Simulation summary

* silicon diselenide (#122): r2SCAN+rVV10 density 4.03 g/cc, E_hull (compound itself excluded from the hull) -500 meV per atom, cohesion energy 3.91 eV per atom [experiment: SiSe2 (phase not stated): density = 3.665 g/cm³, cohesive energy = 3.61 eV per atom (heats of formation)]